crystal & case & theory & remark & result \\
\hline
HCl attack on a Sn(OH)$_{2}$F-OSn(OH)$_{3}$ cluster representing SnO$_{2}$ with Sn–O bond rupture in aqueous medium & route starting with metal binding of the new group, in 1 M pre-associated etchant with 3 extra explicit solvent waters & LC-ωPBE-D3(BJ)/SMD//B3LYP-D4 & this method missed its lab check; the change with temperature is unreliable; the metal has fewer neighbors than in many solids, so may react far more easily than its film; the metal may hold too few waters; ωB97M-V's barriers on metals are below measured ones; forms with a further bridge, which can be much lower, were left out & decadic logarithm of the Eyring–Polanyi rate per bond in s⁻¹ at 80 °C with the pre-formed etchant complex at 1 mol dm⁻³ 5.3 \\
Sn(OH)$_{3}$–OSn(OH)$_{3}$ + H2O (aqueous Sn–O cleavage, SnO$_{2}$ cluster model) & hydrolytic cleavage in neat water with 3 additional explicit waters & r2SCAN-D4/SMD//B3LYP-D4 & this method missed its lab check; the change with temperature is unreliable; the metal has fewer neighbors than in many solids, so may react far more easily than its film; the metal may hold too few waters; ωB97M-V's barriers on metals are below measured ones; forms with a further bridge, which can be much lower, were left out & log10(k$_{Eyring}$/s⁻¹) per bond at 80 °C in pure water 5.8; log10(k$_{Eyring}$/s⁻¹) per bond at 160 °C in pure water 6.9 \\
Ti–O bond cleavage in Ti(OH)$_{3}$-OTi(OH)$_{3}$ (a cluster model of TiO$_{2}$) by H$_{2}$O$_{2}$ in aqueous solution with the reagent's O–O bond left intact & explicit solvation by 3 further H2O, 1 mol dm⁻³ etchant, mechanism in which the metal first coordinates the new ligand & LC-ωPBE-D3(BJ)/SMD//B3LYP-D4 & this method missed its lab check; the change with temperature is unreliable; the metal has fewer neighbors than in many solids, so may react far more easily than its film; the metal may hold too few waters; ωB97M-V's barriers on metals are below measured ones; forms with a further bridge, which can be much lower, were left out & decadic logarithm of the Eyring–Polanyi rate per bond in s⁻¹ at 80 °C with etchant at 1 mol dm⁻³ 6.4 \\
Si–O bond cleavage in SiF$_{3}$-OSiH$_{3}$ (a cluster model of SiO$_{2}$) by HF$_{2}$⁻ in aqueous solution & 2 additional explicit water molecules, 1 M etchant, associative mechanism & LC-ωPBE-D3(BJ)/SMD//B3LYP-D4 & this method missed its lab check; the change with temperature is unreliable; rough, as its top isn't a saddle & decadic logarithm of the Eyring–Polanyi rate per bond in s⁻¹ at 80 °C with etchant at 1 mol dm⁻³ 7.0 \\
oxidation by aqueous Cl$_{2}$ of the Si–Si bond in silicon modeled as a Si(SiH$_{3}$)(OH)$_{2}$–SiH$_{3}$ cluster & +3 explicit H2O, 1 M etchant, 1-step oxidation & r2SCAN-D4/SMD//B3LYP-D4 & this method missed its lab check; the change with temperature is unreliable & decadic logarithm of the Eyring–Polanyi rate per bond in s⁻¹ at 80 °C with etchant at 1 mol dm⁻³ 5.9 \\
the aqueous cleavage of the Ga-N bond of Ga(OH)F(H2O)-NHGa(OH)2(H2O) (a cluster model of GaN) by HCl & 3 further explicit waters, etchant at 1 mol/L, its parts already together, a path on which the metal first binds the new group & r2SCAN-D4/SMD//B3LYP-D4 & this method missed its lab check; the change with temperature is unreliable; the metal has fewer neighbors than in many solids, so may react far more easily than its film; the metal may hold too few waters; ωB97M-V's barriers on metals are below measured ones; forms with a further bridge, which can be much lower, were left out & decadic logarithm of the Eyring–Polanyi rate per bond in s⁻¹ at 80 °C with the pre-formed etchant complex at 1 mol dm⁻³ 4.7 \\
combined attack of H$_{3}$PO$_{4}$ and H$_{3}$O⁺ on a Si(OH)F$_{2}$-OSiH$_{3}$ cluster representing SiO$_{2}$ with Si–O bond rupture in aqueous medium & 3 more waters included explicitly, 1 mol dm⁻³ etchant with its components already associated, proceeds associatively & r2SCAN-D4/SMD//B3LYP-D4 & this method missed its lab check; the change with temperature is unreliable & decadic logarithm of the Eyring–Polanyi rate per bond in s⁻¹ at 80 °C with the pre-formed etchant complex at 1 mol dm⁻³ 1.8; decadic logarithm of the Eyring–Polanyi rate per bond in s⁻¹ at 160 °C with the pre-formed etchant complex at 1 mol dm⁻³ 1.9 \\
Si-N bond breaking in silicon nitride (modeled by the cluster Si(NH$_{2}$)F$_{2}$-NHSiH$_{3}$) by an aqueous F⁻/NH$_{4}$⁺ etchant & 3 more waters included explicitly, 1 mol dm⁻³ etchant with its components already associated, proceeds associatively & ωB97M-V/C-PCM//B3LYP-D4 & this method missed its lab check; the change with temperature is unreliable; probably overstates the barrier, as another protonated group would leave first; ωB97M-V's Si-N barriers are far below those from measured etch rates & decadic logarithm of the Eyring–Polanyi rate per bond in s⁻¹ at 80 °C with the pre-formed etchant complex at 1 mol dm⁻³ 5.9 \\
Si-O bond-breaking step in wet etching of low-k SiCOH (modeled by the Si(CH$_{3}$)(OH)$_{2}$-OSiH$_{3}$ cluster) by aqueous OH⁻ & 2 additional explicit water molecules, 1 M etchant, associative mechanism & ωB97M-V/C-PCM//B3LYP-D4 & this method missed its lab check; the change with temperature is unreliable & decadic logarithm of the Eyring–Polanyi rate per bond in s⁻¹ at 80 °C with etchant at 1 mol dm⁻³ 5.6 \\
the aqueous cleavage of the Si-Si bond of Si(SiH3)(OH)2-SiH3 (a cluster model of silicon) by F⁻ & 6 further explicit waters, etchant at 1 mol/L, associative path & ωB97M-V/C-PCM//B3LYP-D4 & this method missed its lab check; the change with temperature is unreliable & decadic logarithm of the Eyring–Polanyi rate per bond in s⁻¹ at 80 °C with etchant at 1 mol dm⁻³ 6.6 \\
the aqueous cleavage of the Si-H bond of Si(SiH3)(SnH3)(OH)-H (a cluster model of SiGeSn) by F⁻ & 3 further explicit waters, etchant at 1 mol/L, associative path & PBE0-D3(BJ)/SMD//B3LYP-D4 & this method missed its lab check; the change with temperature is unreliable & decadic logarithm of the Eyring–Polanyi rate per bond in s⁻¹ at 80 °C with etchant at 1 mol dm⁻³ -0.5 \\
the aqueous oxidation of the Ge-Si bond of Ge(OH)3-SiH3 (a cluster model of SiGe) by peracetic acid & 3 further explicit waters, etchant at 1 mol/L, multistep oxidation & ωB97M-V/C-PCM//B3LYP-D4 & this method missed its lab check; ωB97M-V's barriers for Ge and SiGe are far above those from measured etch rates & decadic logarithm of the Eyring–Polanyi rate per bond in s⁻¹ at 25 °C with etchant at 1 mol dm⁻³ 0.0 \\
Si-O bond scission in Si(CH$_{3}$)$_{2}$(OH)-OSiH$_{3}$ (low-k SiCOH cluster model) by aqueous OH⁻ in the presence of N(CH$_{3}$)$_{4}$⁺ & 3 more waters included explicitly, 1 mol dm⁻³ etchant with its components already associated, proceeds associatively & LC-ωPBE-D3(BJ)/SMD//B3LYP-D4 & this method missed its lab check; the change with temperature is unreliable & decadic logarithm of the Eyring–Polanyi rate per bond in s⁻¹ at 80 °C with the pre-formed etchant complex at 1 mol dm⁻³ 2.4 \\
aqueous reaction of H$_{2}$O$_{2}$ with GeH$_{2}$(GeH$_{3}$)-GeH$_{3}$ (a model cluster for germanium) that oxidizes the Ge–Ge bond & +2 explicit H2O, 1 M etchant, 1-step oxidation & LC-ωPBE-D3(BJ)/SMD//B3LYP-D4 & this method missed its lab check; the change with temperature is unreliable; ωB97M-V's barriers for Ge and SiGe are far above those from measured etch rates & decadic logarithm of the Eyring–Polanyi rate per bond in s⁻¹ at 80 °C with etchant at 1 mol dm⁻³ -16.5 \\
oxidation of Si(SiH$_{3}$)(OH)$_{2}$-H at its Si-H bond by H$_{2}$O$_{2}$ with F⁻ ions in aqueous solution (cluster model of Si) & 3 additional explicit water molecules, 1 M preassociated etchant, stepwise oxidation & ωB97M-V/C-PCM//B3LYP-D4 & this method missed its lab check; the change with temperature is unreliable; probably too high, as this functional overestimates saddles with a long O-O bond & decadic logarithm of the Eyring–Polanyi rate per bond in s⁻¹ at 80 °C with the pre-formed etchant complex at 1 mol dm⁻³ -3.2 \\
Si–F bond cleavage in Si(OH)$_{3}$-F via acid hydrolysis with H$_{3}$O⁺ in water & 4 additional explicit water molecules, 1 M etchant, associative mechanism & ωB97M-V/C-PCM//B3LYP-D4 & this method missed its lab check; the change with temperature is unreliable; probably too high, as the hydronium must stay beside the bond & decadic logarithm of the Eyring–Polanyi rate per bond in s⁻¹ at 80 °C with etchant at 1 mol dm⁻³ -4.3; decadic logarithm of the Eyring–Polanyi rate per bond in s⁻¹ at 160 °C with etchant at 1 mol dm⁻³ -3.1 \\
aqueous-phase oxidation of the silicon–germanium bond in Si(OH)$_{3}$-GeH$_{3}$ (a model cluster for SiGe) using H$_{2}$O$_{2}$ as the oxidant along with NH$_{3}$ & 3 additional explicit water molecules, 1 M preassociated etchant, stepwise oxidation & PBE0-D3(BJ)/SMD//B3LYP-D4 & this method missed its lab check; the change with temperature is unreliable; ωB97M-V's barriers for Ge and SiGe are far above those from measured etch rates & decadic logarithm of the Eyring–Polanyi rate per bond in s⁻¹ at 80 °C with the pre-formed etchant complex at 1 mol dm⁻³ 3.2 \\
the aqueous cleavage of the Ta-O bond of TaO(OH)2-OTaO(OH)2 (a cluster model of Ta2O5) by water & 2 further explicit waters, in pure water, hydrolysis & r2SCAN-D4/SMD//B3LYP-D4 & this method missed its lab check; the change with temperature is unreliable; rough, as its top isn't a saddle; the metal has fewer neighbors than in many solids, so may react far more easily than its film; the metal may hold too few waters; ωB97M-V's barriers on metals are below measured ones; forms with a further bridge, which can be much lower, were left out & log10(k$_{Eyring}$/s⁻¹) per bond at 80 °C in pure water 5.3; log10(k$_{Eyring}$/s⁻¹) per bond at 160 °C in pure water 6.8 \\
aqueous-phase OH⁻-induced Zn–O cleavage of Zn(OH)(H$_{2}$O)$_{2}$–OSn(OH)$_{3}$ (a cluster representing an oxide of In, Ga, Zn or Sn, such as IGZO or ITO) & with 3 extra water molecules treated explicitly, 1 mol L⁻¹ etchant, via hydrolysis & LC-ωPBE-D3(BJ)/SMD//B3LYP-D4 & this method missed its lab check; the change with temperature is unreliable; the metal has fewer neighbors than in many solids, so may react far more easily than its film; the metal may hold too few waters; ωB97M-V's barriers on metals are below measured ones; forms with a further bridge, which can be much lower, were left out & decadic logarithm of the Eyring–Polanyi rate per bond in s⁻¹ at 80 °C with etchant at 1 mol dm⁻³ 6.8 \\
aqueous cleavage of the Ti-N bond of Ti(OOH)(OH)2-NHTi(OH)3 (a cluster model of titanium nitride in peroxide) by H3PO4 & explicit solvation by 3 further H2O, 1 mol dm⁻³ etchant, mechanism in which the metal first coordinates the new ligand & r2SCAN-D4/SMD//B3LYP-D4 & this method missed its lab check; the change with temperature is unreliable; the metal has fewer neighbors than in many solids, so may react far more easily than its film; the metal may hold too few waters; ωB97M-V's barriers on metals are below measured ones; forms with a further bridge, which can be much lower, were left out & decadic logarithm of the Eyring–Polanyi rate per bond in s⁻¹ at 80 °C with etchant at 1 mol dm⁻³ 5.9; decadic logarithm of the Eyring–Polanyi rate per bond in s⁻¹ at 160 °C with etchant at 1 mol dm⁻³ 7.4 \\
aqueous cleavage of the Si-H bond of Si(OSiH3)(SiH3)2-H (a cluster model of silicon's native oxide) by HF with H3O⁺ & 3 more waters included explicitly, 1 mol dm⁻³ etchant with its components already associated, proceeds associatively & PBE0-D3(BJ)/SMD//B3LYP-D4 & this method missed its lab check; the change with temperature is unreliable & decadic logarithm of the Eyring–Polanyi rate per bond in s⁻¹ at 80 °C with the pre-formed etchant complex at 1 mol dm⁻³ -0.6 \\
Si–N bond cleavage in Si(NH$_{2}$)$_{3}$-NHBH$_{2}$ (a cluster model of SiBN) by HF$_{2}$⁻ in aqueous solution & 3 additional explicit water molecules, 1 M etchant, associative mechanism & LC-ωPBE-D3(BJ)/SMD//B3LYP-D4 & this method missed its lab check; the change with temperature is unreliable; probably overstates the barrier, as another protonated group would leave first; ωB97M-V's Si-N barriers are far below those from measured etch rates & decadic logarithm of the Eyring–Polanyi rate per bond in s⁻¹ at 80 °C with etchant at 1 mol dm⁻³ 1.5 \\
oxidative attack of Br$_{2}$ on the In–Sb bond of the In(OH)$_{2}$(H$_{2}$O)–SbH$_{2}$ cluster model of InSb in water & explicit solvation by 3 extra waters, 1 molar etchant, oxidation in more than one elementary step & ωB97M-V/C-PCM//B3LYP-D4 & this method missed its lab check; the change with temperature is unreliable; the metal has fewer neighbors than in many solids, so may react far more easily than its film; the metal may hold too few waters; ωB97M-V's barriers on metals are below measured ones & decadic logarithm of the Eyring–Polanyi rate per bond in s⁻¹ at 80 °C with etchant at 1 mol dm⁻³ 5.6 \\
Si–N bond cleavage in Si(CH$_{3}$)$_{3}$-NHSiH$_{3}$ (a cluster model of SiCN) by aqueous F⁻ in the presence of NH$_{4}$⁺ & 3 more waters included explicitly, 1 mol dm⁻³ etchant with its components already associated, proceeds associatively & LC-ωPBE-D3(BJ)/SMD//B3LYP-D4 & this method missed its lab check; the change with temperature is unreliable; ωB97M-V's Si-N barriers are far below those from measured etch rates & decadic logarithm of the Eyring–Polanyi rate per bond in s⁻¹ at 80 °C with the pre-formed etchant complex at 1 mol dm⁻³ 0.8 \\
aqueous cleavage of the Si-C bond of Si(OH)2-CH2 in the ring Si(OH)2CH2(SiH2CH2) (a cluster model of SiC or SiCO) by HF & 3 additional explicit water molecules, 1 M etchant, associative mechanism & LC-ωPBE-D3(BJ)/SMD//B3LYP-D4 & this method missed its lab check; the change with temperature is unreliable & decadic logarithm of the Eyring–Polanyi rate per bond in s⁻¹ at 80 °C with etchant at 1 mol dm⁻³ -4.1 \\
reaction of the silicon oxynitride model cluster Si(NH$_{2}$)(OH)$_{2}$-OSiH$_{3}$ with aqueous H$_{2}$PO$_{4}$⁻ to break the Si–O bond & 3 additional explicit water molecules, 1 M etchant, associative mechanism & LC-ωPBE-D3(BJ)/SMD//B3LYP-D4 & this method missed its lab check; the change with temperature is unreliable; probably overstates the barrier, as another protonated group would leave first & decadic logarithm of the Eyring–Polanyi rate per bond in s⁻¹ at 80 °C with etchant at 1 mol dm⁻³ 1.8; decadic logarithm of the Eyring–Polanyi rate per bond in s⁻¹ at 160 °C with etchant at 1 mol dm⁻³ 3.7 \\
HF-mediated Si–O bond scission in aqueous Si(OH)$_{3}$-OSn(OH)$_{3}$ (a molecular model of tin silicate) & 3 additional explicit water molecules, 1 M etchant, associative mechanism & ωB97M-V/C-PCM//B3LYP-D4 & this method missed its lab check; the change with temperature is unreliable; the metal has fewer neighbors than in many solids, so may react far more easily than its film; the metal may hold too few waters; forms with a further bridge, which can be much lower, were left out & decadic logarithm of the Eyring–Polanyi rate per bond in s⁻¹ at 80 °C with etchant at 1 mol dm⁻³ 6.9 \\
oxidative attack of H$_{2}$O$_{2}$ on the Si–Si bond of the SiGe model cluster SiF$_{3}$-Si(SiH$_{3}$)(GeH$_{3}$)$_{2}$ in aqueous solution & explicit solvation by 3 extra waters, 1 molar etchant, oxidation in more than one elementary step & ωB97M-V/C-PCM//B3LYP-D4 & this method missed its lab check; the change with temperature is unreliable & decadic logarithm of the Eyring–Polanyi rate per bond in s⁻¹ at 80 °C with etchant at 1 mol dm⁻³ -0.1 \\
the aqueous cleavage of the Si-As bond of SiH2(OH)-AsH2 (a cluster model of arsenic-doped silicon) by F⁻ with NH4⁺ & 3 further explicit waters, etchant at 1 mol/L, its parts already together, associative path & PBE0-D3(BJ)/SMD//B3LYP-D4 & this method missed its lab check; the change with temperature is unreliable & decadic logarithm of the Eyring–Polanyi rate per bond in s⁻¹ at 80 °C with the pre-formed etchant complex at 1 mol dm⁻³ 5.4 \\
Sc–O bond scission in ScF$_{2}$(H$_{2}$O)-OSc(OH)$_{2}$(H$_{2}$O), a molecular model of Sc$_{2}$O$_{3}$, via acidic hydrolysis with H$_{3}$O⁺ in water & with 3 extra water molecules treated explicitly, 1 mol L⁻¹ etchant, via hydrolysis & PBE0-D3(BJ)/SMD//B3LYP-D4 & this method missed its lab check; the change with temperature is unreliable; the metal has fewer neighbors than in many solids, so may react far more easily than its film; the metal may hold too few waters; ωB97M-V's barriers on metals are below measured ones; forms with a further bridge, which can be much lower, were left out & decadic logarithm of the Eyring–Polanyi rate per bond in s⁻¹ at 80 °C with etchant at 1 mol dm⁻³ 6.6; decadic logarithm of the Eyring–Polanyi rate per bond in s⁻¹ at 160 °C with etchant at 1 mol dm⁻³ 7.7 \\
cleavage of B-O in BF$_{2}$-OSi(OH)$_{3}$ (cluster model for borosilicate glass) by OH⁻/N(CH$_{3}$)$_{4}$⁺ in aqueous media & 3 more waters included explicitly, 1 mol dm⁻³ etchant with its components already associated, proceeds associatively & PBE0-D3(BJ)/SMD//B3LYP-D4 & this method missed its lab check; the change with temperature is unreliable & decadic logarithm of the Eyring–Polanyi rate per bond in s⁻¹ at 80 °C with the pre-formed etchant complex at 1 mol dm⁻³ -0.9 \\
Si-O bond cleavage in the Si(OH)$_{3}$-OC$_{2}$H$_{5}$ cluster model of deposited SiO$_{2}$ by the OH⁻ anion in aqueous solution & 3 additional explicit water molecules, 1 M etchant, associative mechanism & PBE0-D3(BJ)/SMD//B3LYP-D4 & this method missed its lab check; the change with temperature is unreliable & decadic logarithm of the Eyring–Polanyi rate per bond in s⁻¹ at 80 °C with etchant at 1 mol dm⁻³ 4.5 \\